Calculated properties

We ran r²SCAN+rVV10 on AlCdCl4 (space group P-1, no. 2) and found that its highest phonon frequency is 536 cm-1, its highest longitudinal phonon frequency at gamma is 536 cm-1, its mean phonon frequency is 189 cm-1, its Debye temperature of the mean phonon frequency is 362 K, its widest phonon gap is 117 cm-1 and its zero point energy is 35.1 meV/atom.